Calculated properties

| formula | symmetry | system | method | remark | distance from the F atom to its nearest neighbour, Li (charge +7) [Å] | distance from the F atom to its nearest neighbour, Li (charge +6) [Å] | distance from the F atom to its nearest neighbour, Li (charge -1) [Å] | distance from the F atom to its nearest neighbour, Li (charge -3) [Å] |
|---|---|---|---|---|---|---|---|---|
| ferroelectric LiNbO3 | R3c | interstitial F | DD-RSH-CAM | this charge state isn't settled | 1.94 | 1.92 | 1.79 | 1.83 |